Calculated properties

α-cristobalite SiO2(101) with a single-silanol density of 4.9 nm⁻², band of the rock of CH3 bonded to N (mixed with the antisymmetric deformation of CH3 bonded to N; the highest in wavenumber of 3 such; 2 modes per cell) at the reacting site after the step O-Mo(NMe2)3* → O-MoH(NMe2)2* + MeN=CH2 (earlier: Mo(NMe2)4 binds at O-H and loses NMe2 as HNMe2), cell covering 1.6 square nanometres | DFT (PBEsol) (remark: not checked against measurements; the product may have lower forms; rough, from few k-points) | in-plane IR intensity per cell (x + y) 4.0 km/mol